compound & symmetry & system & functional & remark & result \\
\hline
half-Heusler MnIrSb & F-43m & (100) surface, ending in half a plane of Ir over MnSb & r2SCAN & - & work function φ 4.5 eV \\
bixbyite In2O3 & Ia-3 & Ga on In's site next to interstitial F & HSE06 & Ga_In–F_i(+1) can rearrange into a lower defect; Ga_In–F_i(+1) is lower with its parts further apart; Ga_In–F_i can rearrange into a lower defect & M$_{tot}$ (q = +1) 2 Bohr magnetons \\
BeInLa$_3$S$_7$(10$\bar{1}$0) & P6$_3$ & outermost layer half a layer of In, subsurface S, from the bulk band edges & r2SCAN & - & ionization energy 5.4 eV \\
F$_5$LiTi & C2/c & H$_{i}$ center, in the growth that favours it most & r2SCAN with HSE06 band edges & - & ΔH$_f$ (E$_F$ = E$_{VBM}$ + E$_g$/2) -0.63 eV \\